Computed values

Calculations on vanadium (V, which isn't a vacancy) on Al's site in AlSb in F-43m with r²SCAN+rVV10 yield a minimum V–Sb interatomic distance in charge state 0 of 2.67 angstrom, a displacement of V from the lattice site in charge state 0 of 0.10 angstrom, a minimum V–Sb interatomic distance in charge state -1 of 2.68 angstrom and a displacement of V from the lattice site in charge state -1 of 0.13 angstrom.